Within r²SCAN+D4, the (001) surface plane of BaSe$_{3}$ (barium triselenide) in Cmcm (film thickness 5.8 Å) is found to have an electron affinity χ of 3.90 eV. Within PBEsol, a (100)-oriented film of K$_{2}$CaBr$_{4}$ (potassium calcium bromide) (film thickness ~12 Å, plane indexed on the ordered lattice) is found to have an electron affinity χ of 1.82 eV.